Q: What does HSE06 on r²SCAN+rVV10 geometries give for polar orthorhombic (Pca21) Hf0.5Zr0.5O2 with W on 6.25% of the cation sites and compensating vacancies on 3.12% of the cation sites (stress-free, one quasi-random Zr15Hf14W2O64 cell, lowest unconstrained path found for polarization reversal in 32 formula units) (remark: not checked against measurements)?
A: The switching barrier is 27.9 meV per formula unit.

Task: estimate the ωB97M-V//r²SCAN+rVV10 result for the reaction [I]* + HfCp(NMe2)3 → NMe2* + [I]Hf(C5H5)(NMe2)2 (HfCp(NMe2)3 = (cyclopentadienyl)tris(dimethylamido)hafnium) at a full inhibitor layer of iodoethane (bound by EtI → C2H5* + I*; 1.7 per nm²) on amorphous HfO2 surface with an OH density of 6.7 nm⁻² (1.19 nm² cell) (remark: not checked against measurements; one patch of a glass that a learned potential made).
Answer: reaction energy (from the separated reactants to the adsorbed products) -1.02 eV

Task: estimate the LAK on r²SCAN geometries result for an O atom (bonded to 1 In and 3 Zn; 3.05 Å from the defect) (the higher in coupling of 2 such) at an O vacancy (charge 0; the missing O was bonded to 1 In and 3 Zn; nearest metals Zn at 1.4 Å, Zn at 1.8 Å, In at 2.0 Å, Zn at 2.5 Å and Zn at 3.1 Å) in amorphous In-Zn oxide (In:Zn = 1:3) (remark: such values missed their lab check; a learned potential made the glass; the structure isn't a minimum in HSE06).
Answer: quadrupole coupling C_Q of ¹⁷O 2.04 MHz

Q: What does HSE06 give for an As_Si-Zn_Si pair in silicon-I (in its lowest form at each charge) (remark: the spin is unsure)?
A: The lowest principal value of the elastic dipole (positive if it expands the crystal) (charge +1, Fermi level at the valence band top) is 1.2 eV, the middle principal value of the elastic dipole (positive if it expands the crystal) (charge +1, Fermi level at the valence band top) is 1.2 eV and the highest principal value of the elastic dipole (positive if it expands the crystal) (charge +1, Fermi level at the valence band top) is 8.4 eV.